HSE06 hybrid DFT gives the B–Sc complex (B_Si–Sc_Si) in 4H-silicon carbide (in its lowest form at each charge) (remark: not checked against measurements) a lowest eigenvalue of the elastic dipole tensor in charge state -1, with the Fermi level at the VBM (positive for lattice expansion) of 0.5 eV, a P2 (principal elastic dipole components ordered P1 ≤ P2 ≤ P3, positive = expansive), q = -1, EF = E_VBM of 4.6 eV and a maximum eigenvalue of the elastic dipole tensor Pij for q = -1 and EF = E_VBM (positive = expansive) of 5.4 eV. r2SCAN meta-GGA predicts that the Sn–vacancy complex (Sn_Ga–V_Ga) in gallium(III) nitride (GaN) (in its lowest form at each charge) (remark: not checked against measurements) has a lowest eigenvalue of the elastic dipole tensor in charge state -1, with the Fermi level at the VBM (positive for lattice expansion) of 7.3 eV, a P2 (principal elastic dipole components ordered P1 ≤ P2 ≤ P3, positive = expansive), q = -1, EF = E_VBM of 9.1 eV and a maximum eigenvalue of the elastic dipole tensor Pij for q = -1 and EF = E_VBM (positive = expansive) of 11.8 eV. HSE06 hybrid DFT gives the Be–Fe complex (Be_Ga–Fe_Ga) in β-gallium(III) oxide (space group C2/m) (in its lowest form at each charge) (remark: the supercell may bias an open shell's anisotropy; not checked against measurements) a lowest eigenvalue of the elastic dipole tensor in charge state +1, with the Fermi level at the VBM (positive for lattice expansion) of -14.5 eV, a P2 (principal elastic dipole components ordered P1 ≤ P2 ≤ P3, positive = expansive), q = +1, EF = E_VBM of -11.5 eV and a maximum eigenvalue of the elastic dipole tensor Pij for q = +1 and EF = E_VBM (positive = expansive) of -1.7 eV. HSE06 hybrid DFT predicts that the Ag–Na complex (Ag_Zn–Na_Zn) in zinc(II) oxide (ZnO) (in its lowest form at each charge) (remark: the pair may not be bound; not checked against measurements) has a lowest eigenvalue of the elastic dipole tensor in charge state -2, with the Fermi level at the VBM (positive for lattice expansion) of 10.5 eV, a P2 (principal elastic dipole components ordered P1 ≤ P2 ≤ P3, positive = expansive), q = -2, EF = E_VBM of 11.8 eV and a maximum eigenvalue of the elastic dipole tensor Pij for q = -2 and EF = E_VBM (positive = expansive) of 12.2 eV. HSE06 hybrid DFT predicts that Be on Al's site next to Zr on Al's site in wurtzite AlN (space group P63mc) (in its lowest form at each charge) (remark: not checked against measurements) has a lowest eigenvalue of the elastic dipole tensor in charge state -1, with the Fermi level at the VBM (positive for lattice expansion) of -4.4 eV, a P2 (principal elastic dipole components ordered P1 ≤ P2 ≤ P3, positive = expansive), q = -1, EF = E_VBM of 11.7 eV and a maximum eigenvalue of the elastic dipole tensor Pij for q = -1 and EF = E_VBM (positive = expansive) of 15.9 eV. HSE06 hybrid DFT gives the S–Sn complex (S_Si–Sn_Si) in silicon (Si) (in its lowest form at each charge) a lowest eigenvalue of the elastic dipole tensor in charge state +1, with the Fermi level at the VBM (positive for lattice expansion) of 5.0 eV, a P2 (principal elastic dipole components ordered P1 ≤ P2 ≤ P3, positive = expansive), q = +1, EF = E_VBM of 7.4 eV and a maximum eigenvalue of the elastic dipole tensor Pij for q = +1 and EF = E_VBM (positive = expansive) of 7.4 eV. r2SCAN meta-GGA predicts that Ge on Y's site next to Hf on Y's site in cubic Y2O3 (space group Ia-3) (in its lowest form at each charge) (remark: the supercell may bias an open shell's anisotropy; not checked against measurements) has a lowest eigenvalue of the elastic dipole tensor in charge state -1, with the Fermi level at the VBM (positive for lattice expansion) of -6.3 eV, a P2 (principal elastic dipole components ordered P1 ≤ P2 ≤ P3, positive = expansive), q = -1, EF = E_VBM of 2.3 eV and a maximum eigenvalue of the elastic dipole tensor Pij for q = -1 and EF = E_VBM (positive = expansive) of 4.3 eV. r2SCAN meta-GGA predicts that N on O's site next to Y on Al's site in α-Al2O3 (space group R-3c) (in its lowest form at each charge) (remark: the pair may not be bound; not checked against measurements) has a lowest eigenvalue of the elastic dipole tensor in charge state -1, with the Fermi level at the VBM (positive for lattice expansion) of 13.5 eV, a P2 (principal elastic dipole components ordered P1 ≤ P2 ≤ P3, positive = expansive), q = -1, EF = E_VBM of 32.7 eV and a maximum eigenvalue of the elastic dipole tensor Pij for q = -1 and EF = E_VBM (positive = expansive) of 34.4 eV. DFT (PBEsol) gives interstitial Pt (Ptᵢ) in zinc-blende ZnS (in the lowest form on its migration path) (remark: not checked against measurements) a lowest principal elastic dipole moment at charge 0 (positive sign: defect expands the lattice) of 8.4 eV, a P2 (q = 0), elastic dipole tensor eigenvalue with P1 ≤ P2 ≤ P3 (positive for expansion) of 9.2 eV and a P1 in the 0 charge state (elastic dipole principal values ordered P1 ≥ P2 ≥ P3, positive for dilatation of the crystal) of 13.9 eV. DD-r²SCAN predicts that Tc replacing Sn (Tc_Sn) in rutile stannic oxide (in its lowest form at each charge) (remark: the supercell may bias an open shell's anisotropy; not checked against measurements) has a lowest eigenvalue of the elastic dipole tensor in charge state +2, with the Fermi level at the VBM (positive for lattice expansion) of -11.3 eV, a P2 (principal elastic dipole components ordered P1 ≤ P2 ≤ P3, positive = expansive), q = +2, EF = E_VBM of -5.9 eV and a maximum eigenvalue of the elastic dipole tensor Pij for q = +2 and EF = E_VBM (positive = expansive) of -4.7 eV. HSE06 hybrid DFT predicts that Nb on Ge's site in rutile GeO2 (space group P42/mnm) (in its lowest form at each charge) (remark: not checked against measurements) has a lowest eigenvalue of the elastic dipole tensor in charge state +1, with the Fermi level at the VBM (positive for lattice expansion) of 9.5 eV, a P2 (principal elastic dipole components ordered P1 ≤ P2 ≤ P3, positive = expansive), q = +1, EF = E_VBM of 11.3 eV and a maximum eigenvalue of the elastic dipole tensor Pij for q = +1 and EF = E_VBM (positive = expansive) of 14.6 eV. DFT (PBEsol) gives interstitial Ta (Taᵢ) in zinc-blende boron arsenide (in the lowest form on its migration path) (remark: not checked against measurements) a lowest eigenvalue of the elastic dipole tensor in charge state +1, with the Fermi level at the VBM (positive for lattice expansion) of 12.8 eV, a P2 (principal elastic dipole components ordered P1 ≤ P2 ≤ P3, positive = expansive), q = +1, EF = E_VBM of 12.8 eV and a maximum eigenvalue of the elastic dipole tensor Pij for q = +1 and EF = E_VBM (positive = expansive) of 35.6 eV. r2SCAN meta-GGA gives the O–vacancy complex (O_F–V_F) in cubic calcium fluoride (in its lowest form at each charge) (remark: the supercell may bias an open shell's anisotropy; not checked against measurements) a lowest eigenvalue of the elastic dipole tensor in charge state +1, with the Fermi level at the VBM (positive for lattice expansion) of 0.9 eV, a P2 (principal elastic dipole components ordered P1 ≤ P2 ≤ P3, positive = expansive), q = +1, EF = E_VBM of 1.9 eV and a maximum eigenvalue of the elastic dipole tensor Pij for q = +1 and EF = E_VBM (positive = expansive) of 1.9 eV. r2SCAN meta-GGA predicts that Cl on Se's site next to In on Zn's site in zinc-blende ZnSe (space group F-43m) (in its lowest form at each charge) (remark: not checked against measurements) has a lowest principal elastic dipole moment at charge 0 (positive sign: defect expands the lattice) of -0.6 eV, a P2 (q = 0), elastic dipole tensor eigenvalue with P1 ≤ P2 ≤ P3 (positive for expansion) of 6.8 eV and a P1 in the 0 charge state (elastic dipole principal values ordered P1 ≥ P2 ≥ P3, positive for dilatation of the crystal) of 8.4 eV. HSE06 hybrid DFT predicts that the C–Sn complex (C_Si–Sn_Si) in alpha-quartz silicon dioxide (space group P3₂21) (in its lowest form at each charge) (remark: not checked against measurements) has a lowest principal elastic dipole moment at charge 0 (positive sign: defect expands the lattice) of -8.9 eV, a P2 (q = 0), elastic dipole tensor eigenvalue with P1 ≤ P2 ≤ P3 (positive for expansion) of -4.5 eV and a P1 in the 0 charge state (elastic dipole principal values ordered P1 ≥ P2 ≥ P3, positive for dilatation of the crystal) of 1.2 eV. HSE06 hybrid DFT gives the Ta–vacancy complex (Ta_Hf–V_O) in HZO (HfZrO₄) (space group Pc) (an ordered alloy, in its lowest form at each charge) (remark: not checked against measurements) a lowest eigenvalue of the elastic dipole tensor in charge state +1, with the Fermi level at the VBM (positive for lattice expansion) of -10.6 eV, a P2 (principal elastic dipole components ordered P1 ≤ P2 ≤ P3, positive = expansive), q = +1, EF = E_VBM of -8.6 eV and a maximum eigenvalue of the elastic dipole tensor Pij for q = +1 and EF = E_VBM (positive = expansive) of -2.7 eV. r2SCAN meta-GGA gives the F–Nb complex (F_O–Nb_Zr) in monoclinic zirconium dioxide (space group P2₁/c) (in its lowest form at each charge) (remark: the pair may not be bound; not checked against measurements) a lowest eigenvalue of the elastic dipole tensor in charge state +2, with the Fermi level at the VBM (positive for lattice expansion) of -10.9 eV, a P2 (principal elastic dipole components ordered P1 ≤ P2 ≤ P3, positive = expansive), q = +2, EF = E_VBM of -1.4 eV and a maximum eigenvalue of the elastic dipole tensor Pij for q = +2 and EF = E_VBM (positive = expansive) of -0.3 eV. HSE06 hybrid DFT predicts that the Si–vacancy complex (Si_In–V_P) in indium(III) phosphide (InP) (in its lowest form at each charge) has a lowest eigenvalue of the elastic dipole tensor in charge state +1, with the Fermi level at the VBM (positive for lattice expansion) of -17.1 eV, a P2 (principal elastic dipole components ordered P1 ≤ P2 ≤ P3, positive = expansive), q = +1, EF = E_VBM of -10.2 eV and a maximum eigenvalue of the elastic dipole tensor Pij for q = +1 and EF = E_VBM (positive = expansive) of -0.9 eV. DD-r²SCAN gives the Ga–N complex (Ga_Mg–N_O) in magnesia (MgO) (in its lowest form at each charge) (remark: the supercell may bias an open shell's anisotropy; not checked against measurements) a lowest eigenvalue of the elastic dipole tensor in charge state +1, with the Fermi level at the VBM (positive for lattice expansion) of -0.5 eV, a P2 (principal elastic dipole components ordered P1 ≤ P2 ≤ P3, positive = expansive), q = +1, EF = E_VBM of 1.4 eV and a maximum eigenvalue of the elastic dipole tensor Pij for q = +1 and EF = E_VBM (positive = expansive) of 6.1 eV. HSE06 hybrid DFT predicts that the Ta–H complex (Ta_Hf–Hᵢ) in hafnia (HfO₂) (space group Pca2₁) (in its lowest form at each charge) (remark: the supercell may bias an open shell's anisotropy; not checked against measurements) has a lowest eigenvalue of the elastic dipole tensor in charge state -1, with the Fermi level at the VBM (positive for lattice expansion) of -1.7 eV, a P2 (principal elastic dipole components ordered P1 ≤ P2 ≤ P3, positive = expansive), q = -1, EF = E_VBM of 0.2 eV and a maximum eigenvalue of the elastic dipole tensor Pij for q = -1 and EF = E_VBM (positive = expansive) of 11.2 eV. HSE06 hybrid DFT gives interstitial Ni (Niᵢ) in wurtzite beryllia (in the lowest form on its migration path) (remark: a rival form or path lies close; not checked against measurements) a lowest principal elastic dipole moment at charge 0 (positive sign: defect expands the lattice) of 18.4 eV, a P2 (q = 0), elastic dipole tensor eigenvalue with P1 ≤ P2 ≤ P3 (positive for expansion) of 26.2 eV and a P1 in the 0 charge state (elastic dipole principal values ordered P1 ≥ P2 ≥ P3, positive for dilatation of the crystal) of 27.7 eV. DD-r²SCAN gives the Al–H complex (Al_Zn–Hᵢ) in zinc telluride (ZnTe) (in its lowest form at each charge) (remark: not checked against measurements) a lowest principal elastic dipole moment at charge 0 (positive sign: defect expands the lattice) of 0.3 eV, a P2 (q = 0), elastic dipole tensor eigenvalue with P1 ≤ P2 ≤ P3 (positive for expansion) of 2.1 eV and a P1 in the 0 charge state (elastic dipole principal values ordered P1 ≥ P2 ≥ P3, positive for dilatation of the crystal) of 2.1 eV. r2SCAN meta-GGA predicts that the O–Sn complex (O_As–Sn_Ga) in gallium(III) arsenide (GaAs) (in its lowest form at each charge) (remark: the pair may not be bound) has a lowest eigenvalue of the elastic dipole tensor in charge state +2, with the Fermi level at the VBM (positive for lattice expansion) of -3.2 eV, a P2 (principal elastic dipole components ordered P1 ≤ P2 ≤ P3, positive = expansive), q = +2, EF = E_VBM of -2.7 eV and a maximum eigenvalue of the elastic dipole tensor Pij for q = +2 and EF = E_VBM (positive = expansive) of 7.0 eV. HSE06 hybrid DFT predicts that the O–vacancy complex (O_As–V_Al) in aluminum arsenide (AlAs) (in its lowest form at each charge) (remark: not checked against measurements) has a lowest eigenvalue of the elastic dipole tensor in charge state -1, with the Fermi level at the VBM (positive for lattice expansion) of -22.4 eV, a P2 (principal elastic dipole components ordered P1 ≤ P2 ≤ P3, positive = expansive), q = -1, EF = E_VBM of -17.3 eV and a maximum eigenvalue of the elastic dipole tensor Pij for q = -1 and EF = E_VBM (positive = expansive) of -6.8 eV. DD-r²SCAN predicts that the In–F complex (In_Ge–Fᵢ) in germanium (Ge) (in its lowest form at each charge) (remark: the pair may not be bound) has a lowest eigenvalue of the elastic dipole tensor in charge state -2, with the Fermi level at the VBM (positive for lattice expansion) of 7.7 eV, a P2 (principal elastic dipole components ordered P1 ≤ P2 ≤ P3, positive = expansive), q = -2, EF = E_VBM of 9.5 eV and a maximum eigenvalue of the elastic dipole tensor Pij for q = -2 and EF = E_VBM (positive = expansive) of 9.5 eV. DD-r²SCAN gives Be on C's site next to Si on C's site in C (space group Fd-3m) (in its lowest form at each charge) a lowest principal elastic dipole moment at charge 0 (positive sign: defect expands the lattice) of -0.2 eV, a P2 (q = 0), elastic dipole tensor eigenvalue with P1 ≤ P2 ≤ P3 (positive for expansion) of 38.2 eV and a P1 in the 0 charge state (elastic dipole principal values ordered P1 ≥ P2 ≥ P3, positive for dilatation of the crystal) of 38.2 eV. r2SCAN meta-GGA predicts that the Mg–P complex (Mg_Si–P_Si) in beta-silicon nitride (in its lowest form at each charge) (remark: the supercell may bias an open shell's anisotropy; not checked against measurements) has a lowest eigenvalue of the elastic dipole tensor in charge state +1, with the Fermi level at the VBM (positive for lattice expansion) of 7.9 eV, a P2 (principal elastic dipole components ordered P1 ≤ P2 ≤ P3, positive = expansive), q = +1, EF = E_VBM of 10.1 eV and a maximum eigenvalue of the elastic dipole tensor Pij for q = +1 and EF = E_VBM (positive = expansive) of 12.7 eV. DFT (PBEsol) gives the Zr–vacancy complex (Zr_Ta–V_Ta) in rock-salt tantalum monocarbide (space group Fm-3m) (in the lowest form on its migration path) (remark: a rival form or path lies close; not checked against measurements) a lowest eigenvalue of the elastic dipole tensor (positive for lattice expansion) of -0.3 eV, an intermediate eigenvalue of the elastic dipole tensor (positive for lattice expansion) of 0.8 eV and a highest principal component of the elastic dipole tensor, P_max (positive for expansion of the host) of 0.8 eV. r2SCAN meta-GGA predicts that Ir replacing Ga (Ir_Ga) in gallium(III) phosphide (GaP) (in its lowest form at each charge) (remark: the spin is unsure; not checked against measurements) has a lowest principal elastic dipole moment at charge 0 (positive sign: defect expands the lattice) of -7.1 eV, a P2 (q = 0), elastic dipole tensor eigenvalue with P1 ≤ P2 ≤ P3 (positive for expansion) of -6.8 eV and a P1 in the 0 charge state (elastic dipole principal values ordered P1 ≥ P2 ≥ P3, positive for dilatation of the crystal) of 6.1 eV. HSEsol gives the S–vacancy complex (S_As–V_Ga) in CuAu-I ordered InGaAs₂ (an ordered alloy, in its lowest form at each charge) (remark: not checked against measurements) a lowest eigenvalue of the elastic dipole tensor in charge state -2, with the Fermi level at the VBM (positive for lattice expansion) of -9.9 eV, a P2 (principal elastic dipole components ordered P1 ≤ P2 ≤ P3, positive = expansive), q = -2, EF = E_VBM of -7.6 eV and a maximum eigenvalue of the elastic dipole tensor Pij for q = -2 and EF = E_VBM (positive = expansive) of -5.3 eV. HSE06 hybrid DFT gives the S–vacancy complex (S_N–V_B) in c-boron nitride (in its lowest form at each charge) (remark: not checked against measurements) a lowest eigenvalue of the elastic dipole tensor in charge state -1, with the Fermi level at the VBM (positive for lattice expansion) of -4.5 eV, a P2 (principal elastic dipole components ordered P1 ≤ P2 ≤ P3, positive = expansive), q = -1, EF = E_VBM of 25.8 eV and a maximum eigenvalue of the elastic dipole tensor Pij for q = -1 and EF = E_VBM (positive = expansive) of 25.8 eV. DFT (PBEsol) predicts that interstitial Pd (Pdᵢ) in zircon-type hafnium orthosilicate (in the lowest form on its migration path) (remark: not checked against measurements) has a lowest eigenvalue of the elastic dipole tensor in charge state +2, with the Fermi level at the VBM (positive for lattice expansion) of 8.3 eV, a P2 (principal elastic dipole components ordered P1 ≤ P2 ≤ P3, positive = expansive), q = +2, EF = E_VBM of 15.9 eV and a maximum eigenvalue of the elastic dipole tensor Pij for q = +2 and EF = E_VBM (positive = expansive) of 20.6 eV.